V3Co2N [P4_132] was studied in DFT-PBEsol, where its mean atomic volume equals 11 Å3/atom.
Measurements on NiFe2O4 (inverse spinel, Fd-3m) find a saturation moment per atom of 0.329 μB (0 K). Within PBE+U, NiFe2O4 [R3m] is found to have a magnetic moment per atom of 0.7 Bohr magnetons per atom.